Simulation summary

| Formula | Theory | Remark | Result | experiment |
|---|---|---|---|---|
| hexagonal Mg(10-10) contact on orthorhombic AlGaN2(110) [wurtzite (10-10)], lattice match 2 | r2SCAN+rVV10 with HSE06 band edges | this method failed a lab check: a barrier's change between two metals on one substrate | electron Schottky barrier 1.96 eV; hole Schottky barrier 2.43 eV | - |
| P63/mmc Ti(10-11) on R3m MoS2(0001) | r2SCAN+rVV10 with HSE06 band edges | this method failed a lab check: a barrier's change between two metals on one substrate | electron Schottky barrier 0.676 eV; hole Schottky barrier 0.735 eV | Ti on MoS2: Schottky barrier for electrons = 50 meV |
| Os/SiGe(110) metal-semiconductor junction | r2SCAN with HSE06 band edges | - | electron Schottky barrier 0.538 eV; hole Schottky barrier 0.496 eV | - |
| Fe(110) coating on β-gallia-structured Ga2O3(100) | r2SCAN+rVV10 with HSE06 band edges | - | electron Schottky barrier 0.334 eV | - |